Calculations on neutral antisite Mo on the Nb sublattice in TiNbMo2 (Fm-3m, #225) (32-atom simulation cell) with SG4 yield a DOS near EF (about ±0.4 eV) of 1.146 states/eV per atom. With MACE-MPA-0 (machine-learned potential), we obtain for Ru incorporated on the Sb sublattice in famatinite Cu3SbS4 (I-42m, #121) (substitution level 1/4) a substitution energy of 0.28 eV. Calculations on Ba2NiZn (R3m) with r²SCAN yield an a-axis length of 4.397 Å, a length of lattice vector c of 25.67 Å, a ρ_calc of 4.622 g/cm^3, an average nearest-neighbor distance of 2.924 Å and a minimum distance between any two atoms of 2.539 Å. With HISS, we obtain for BaSr2CaMg4Co4Ga8 (I4/mmm) a calculated energy gap of 0.00 eV.